Simulation summary

crystal  space group  theory  result
Mn2ZrC2  P-3m1, trigonal  DFT (r2SCAN)  PDOS(EF) of zirconium 4d orbitals per eV per atom of Zr 0.27; PDOS(EF) of manganese 3d orbitals per eV per atom of Mn 0.62; PDOS(EF) of carbon 2p orbitals per eV per atom of C 0.12
CaAs2  Cmcm, orthorhombic  DFT (r2SCAN)  real part ε1 of the complex permittivity for 633 nm light -4.1; imaginary part of the relative permittivity at 633 nm 7.9
PbKRbBr4  I4mm, tetragonal  r2SCAN+rVV10  me* (∥ ab) 0.23 m0; me* along c 8.5 m0
HgTl  Pm-3m  DFT (r2SCAN)  PDOS(EF) of mercury 5d orbitals per eV per atom of Hg 0.020; PDOS(EF) of thallium 6s orbitals per eV per atom of Tl 0.053; PDOS(EF) of thallium 6p orbitals per eV per atom of Tl 0.80
Sc4CSb2  I4/mmm, tetragonal  DFT (r2SCAN)  PDOS(EF) of scandium 3d orbitals per eV per atom of Sc 1.08; PDOS(EF) of carbon 2p orbitals per eV per atom of C 0.077; PDOS(EF) of antimony 5s orbitals per eV per atom of Sb 0.006; PDOS(EF) of antimony 5p orbitals per eV per atom of Sb 0.068
Ru4VNb5  P4/mmm, tetragonal  DFT (r2SCAN)  formation energy from the elements -0.23 eV per atom
RuPbTl2F8  P2/m, monoclinic  DFT (r2SCAN)  formation energy from the elements -2.11 eV per atom
Zn3V2  I4/mmm, tetragonal  DFT (r2SCAN)  largest magnetic moment from the spin density integrated over an atomic sphere 1.67 μB